Simulation summary

compound	space group	functional	result
La2Au4Ga3Bi	P-4m2	r²SCAN	electrons per atom (filled shells, Ga 4s) 1.3; band centre from the Fermi level (filled shells, Ga 4s) -6.41 eV; electrons per atom (filled shells, Ga 4p) 2.3; band centre from the Fermi level (filled shells, Ga 4p) -3.03 eV; electrons per atom (filled shells, Bi 6s) 1.7; band centre from the Fermi level (filled shells, Bi 6s) -11.20 eV
Cs3Pu2Br7	Cmmm	r2SCAN+rVV10	magnetisation 0.29 T; spin polarisation at Fermi level 94 %
SrLaPd2Ge4	Amm2	r²SCAN	electrons per atom (filled shells, Ge 4s) 1.5; band centre from the Fermi level (filled shells, Ge 4s) -8.60 eV; electrons per atom (filled shells, Ge 4p) 2.9; band centre from the Fermi level (filled shells, Ge 4p) -2.89 eV
TlPb2BrCl4	C2/m	r2SCAN+rVV10	electron mass (along b) 0.41 m_e; electron mass (at 15° from [10−1]) 0.48 m_e; electron mass (at 18° from [101]) 0.79 m_e
LaMg2Ru	Cmcm	r²SCAN	nearest neighbours (La–Ru) 2.40 Å; nearest neighbours (Mg–Ru) 2.78 Å
SrGeAs2	I-42d	r2SCAN+rVV10	mean Bader basin volume (Sr) 20.9 Å³; mean Bader basin volume (Ge) 18.6 Å³; mean Bader basin volume (As) 32.9 Å³
RbNaTe	P4/nmm	r2SCAN+rVV10 shifted to the HSE06 gap	refractive index at long wavelengths 2.03; electronic permittivity 4.12; refractive index at 589 nm 2.16; birefringence at long wavelengths 0.024; birefringence at 589 nm 0.029; Abbe number 9.5
ScCrO4	C2221	r2SCAN+U	mean Bader basin volume (Sc) 8.6 Å³; mean Bader basin volume (Cr) 7.7 Å³; mean Bader basin volume (O) 15.0 Å³
Ag4In2Ga	P3m1	r²SCAN	states at the Fermi level per eV per atom of its element (Ag 4d) 0.053; states at the Fermi level per eV per atom of its element (In 5s) 0.14; states at the Fermi level per eV per atom of its element (In 5p) 0.34; states at the Fermi level per eV per atom of its element (Ga 4s) 0.12; states at the Fermi level per eV per atom of its element (Ga 4p) 0.38
Cs2CaCl4	I4/mmm	HSE	calculated least direct gap 6.62 eV; calculated band gap with spin-orbit coupling 6.51 eV
Rb3PaPu3S8	R-3m	r2SCAN+rVV10	formation energy -1.95 eV per atom
Nb4Au	Fmmm	r²SCAN	elastic constant (C44) 41.4 GPa; elastic constant (C55) 60.7 GPa; elastic constant (C66) 28.4 GPa
Ba2PdUS6	C2/m	r2SCAN+rVV10	electron density of states mass 10 m_e; effective density of conduction states at 300 K 7.9e+20 per cm³; distance to the next conduction band 0.08 eV; hole mass 1.9 m_e; hole density of states mass 4.2 m_e; effective density of valence states at 300 K 2.2e+20 per cm³
Y2AuZn4Al3	P-4m2	r²SCAN	reflectance (450 nm) 49 %; reflectance (550 nm) 52 %; reflectance (633 nm) 51 %; reflectance (650 nm) 52 %
FeTi3V2(PO4)6	R3	r2SCAN+U	formation energy -2.66 eV per atom
CoInTeO6	P312	r2SCAN+U	mean Bader basin volume (Co) 7.1 Å³; mean Bader basin volume (In) 11.7 Å³; mean Bader basin volume (Te) 8.4 Å³; mean Bader basin volume (O) 12.0 Å³